Ga₄RhLaSi₂ (P4/mmm); LDA; density of electronic states g(E) within roughly 0.4 eV on either side of the Fermi level 0.357 states/eV per atom
MnZr₃Sc₃As₂ (P31m), point defect Zrᵢ (q = 0), calculated in a cell of 27 atoms; HSE06; density of electronic states g(E) within roughly 0.4 eV on either side of the Fermi level 0.614 states/eV per atom
Fe6B2Si (Immm), Os substituting for Fe (10-fold site), 1 in 24; SOGGA; density of electronic states g(E) within roughly 0.4 eV on either side of the Fermi level 0.909 states/eV per atom; DOS spin polarization near E_F -30.95 %; total spin moment m_s of the cell 40.04 Bohr magnetons; maximum local spin moment 2.139 Bohr magnetons
LaPo (Fm3̄m), point defect Poᵢ (q = 0), calculated in a cell of 32 atoms; BEEF-vdW; density of electronic states g(E) within roughly 0.4 eV on either side of the Fermi level 0.984 states/eV per atom